Calculated properties

Ca2Pd3Si (space group R-3m) / SevenNet-0 (machine-learned potential) (remark: without LO-TO splitting) / ω_max(Γ) 245 cm⁻¹
P2ScTi (space group I41/amd) / PBEsol / electron-phonon resistivity at 300 K 32 μΩ cm
MgN4Zr3 (space group I4/mmm) / r2SCAN / calculated bandgap 0.0 eV
AlCu3 (space group Cmmm), in the NiCu3 lattice / r2SCAN / λ 0.217 / electronic MFP λe (T = 300 K) 22.91 nm
cubic Ca2Sn (space group Fm-3m) / M08-SO / calculated smallest valence-to-conduction band gap at the same k-point 2.985 eV [experiment: Ca2Sn (Pnma): band gap 0.9 eV (298 K, from conductivity slope or optical absorption edge, not stated which)]
VHfCN (space group P4/nmm) / r2SCAN / DOS within ~0.2 eV of EF 0.406 states/eV per atom
Rb2VMnF6 (space group Fm-3m) / PBEsol+DMFT / highest long-lived on-site d-electron moment in the paramagnetic (PM) phase 4.922 μB / largest instantaneous d-shell magnetic moment 4.930 μB
AsLuNbO8Y (space group I-4m2) / LDA+U / harmonic average of the effective mass of holes over crystal directions 3.679 m₀